Computed values

- tmm adsorbed on Si-terminated tetragonal MoSi2(112), tmm: trimethylenemethane: rev-vdW-DF2 net Bader charge on the adsorbate -1.12 e, work function change on adsorption (one adsorbate per 1.24 nm²) -0.31 eV, highest harmonic wavenumber of the adsorbate 3133 cm-1